Calculations on ZnRh3Sc2 [P-3m1, #164] with r2SCAN yield an E_surf for the lowest-energy termination of the most easily formed face of 1.85 J/m² and a work function Φ for the most stable facet and termination of 4.11 eV.
Calculations on Zr5N6 [C2/m, #12] with r2SCAN yield an E_surf for the lowest-energy termination of the most easily formed face of 1.30 J/m² and a work function Φ for the most stable facet and termination of 2.60 eV.